First-principles data

compound, system, theory, remark, mean defect scattering rate of 1.5 THz phonons [ns⁻¹], mean defect scattering rate of 2 THz phonons [ns⁻¹], mean defect scattering rate of 3 THz phonons [ns⁻¹], mean defect scattering rate of 4 THz phonons [ns⁻¹]
wurtzite zinc oxide, "Co replacing Zn, q = +1, S = 4/2, without phonon–carrier scattering, n_def = 1×10²⁰ cm⁻³", HSE06 (partly with r²SCAN force constants) + T-matrix and Boltzmann transport, the same calculation in r2SCAN missed its lab check on dopants that give free carriers; the defect's scattering is probably a little low; leaves out scattering by the defect's spin or reorientation; the change in the bonds probably reaches beyond the atoms calculated, 0.40, 1.2, 17, 20